Calculated properties

| Formula | Space group | Method | Average linear thermal expansion coefficient at 300 K (machine-learning potential) [ppm/K] | Mean linear thermal expansion coefficient from 300 to 1000 K predicted by a machine-learning potential [ppm/K] | Average Grüneisen parameter at 300 K from a machine-learning potential | Constant-volume temperature derivative of pressure at 300 K from a machine-learned force field [MPa/K] | Lattice thermal expansion coefficient (1/a)(da/dT) at 300 K with an ML potential [ppm/K] | Linear thermal expansion coefficient along the b axis at 300 K from a machine-learned potential [ppm/K] |
|---|---|---|---|---|---|---|---|---|
| Dy4Pd5Bi4 | P-43m | a learned potential, quasi-harmonic to first order, on a structure that the potential relaxed and DFT didn't | 13.8 | 14.0 | 2.19 | 3.86 | 13.8 | 13.8 |